Computed values

With PBEsol, we obtain for P_Si substitutional defect at the coincidence-site interface of B20-type CoSi(001) and N-terminated TiN(111) (one impurity atom per 1.15 nm², near-coincidence match of 6:15 surface cells, in-plane rotation 0°, misfit accommodated by straining TiN 1.5% and -2.4%) (remark: not checked against measurements; an idealized interface, with no sites tried inside the TiN; the interface was relaxed in a higher electronic state) a segregation energy from a substitutional site in bulk CoSi (negative if bound) (most stable site) of -0.43 eV.